Simulation summary

Crystal	Space group	System	Theory	Distance from Ce to N (the 3 nearest N) [Å]	Distance from Ce to N (the 4th nearest N) [Å]
wurtzite AlN	P6$_{3}$mc	Ce$_\text{Al}$, neutral, 1 unpaired electron	GGA-PBEsol	2.19	2.27